First-principles data

| Crystal | Space group | Case | Theory | Remark | Result |
|---|---|---|---|---|---|
| single copper atom in place of N in the top plane of the TiN (100) surface | - | copper relaxes away from the ideal site | rev-vdW-DF2 | - | height of Cu above the clean surface's top atoms 1.29 Å; displacement of Cu from the lattice site 1.29 Å; distance from Cu to the nearest Ti 2.65 Å; Bader charge of Cu -0.70 e; largest displacement of a host atom 0.14 Å |
| WC | P-6m2 | Rh migration by the interstitial mechanism | r2SCAN | - | Bader charge of Rh (at the transition state) -0.52 e; magnetic moment of Rh (at the transition state) 0 μB; relaxation volume (at the transition state) 19.3 Å³; shortest Rh-C distance (at the transition state) 2.06 Å; shortest Rh-W distance (at the transition state) 2.33 Å |
| Zn/Hf co-substituted AlN in the layered hexagonal phase, kept flat, with cation-site fractions of 8.33% and 8.33%, respectively | - | Al40Zn4Hf4N48 SQS supercell, one configuration, coherent with wurtzite (0001) at -1% biaxial strain | LDA | not checked against measurements | lattice constant a 3.112 Å; lattice constant c 4.529 Å |
| monoclinic HfO2 | P21/c | Sc on Hf's site next to interstitial Cu, net spin 0 μB at charge +2 and 1 μB at charge +1 | HSE06 | the host also self-traps holes; such energies were too low in their lab check | vertical photoionization energy (hole release from charge +2) 2.01 eV |
| In-Zn-O in the amorphous phase (In:Zn at. ratio 1:3) | - | O atom (bonded to 3 In and 1 Zn; 3.10 Å from the defect) at interstitial H (charge +1; as a hydroxyl; nearest metals Zn at 2.3 Å, Zn at 2.5 Å, In at 2.6 Å, In at 2.9 Å and Zn at 2.9 Å) | LAK on r2SCAN geometries | such values missed their lab check; a learned potential made the glass; includes a lasting rearrangement of the glass | quadrupole coupling C_Q of ¹⁷O 2.24 MHz |
| α-cristobalite SiO2(101) with 4.9 single silanols per nm² | - | reaction O-GeMe3* + H → O-GeMe2* + CH4 (ligand's removal by a hydrogen atom; following O-H* + GeMe4 → O-GeMe3* + CH4; the grafted Ge is bonded to one O of the surface), 1.63 nm² cell | HSE06-D3(BJ)//r2SCAN+rVV10 | - | lowest unoccupied level of the slab (after the step, with any gaseous product gone, relative to vacuum) -3.14 eV |
| reaction Rh(Me-amd)(CO)2* → Rh(CO)2* + Me-amd* on Rh(111) precovered with 7.6 CO per nm² | - | 1.57 nm² cell, Me-amd: N,N'-dimethylacetamidinate | optB88-vdW//rev-vdW-DF2 | the same calculation in rev-vdW-DF2 missed its lab check on clean surfaces' barriers | activation barrier from the adsorbed reactant 0.31 eV |
| third transition state in the aqueous cleavage of the Si-O bond of Si(OH)F2-OSiH3 (a cluster model of SiO2) by acid hydrolysis with H3O⁺ | - | 4 further explicit waters, etchant at 1 mol/L, associative path; at this point: H transfer | B3LYP-D4/C-PCM | - | Si-O distance (bond to the leaving group) 1.801 Å; magnitude of the imaginary frequency 347 cm-1 |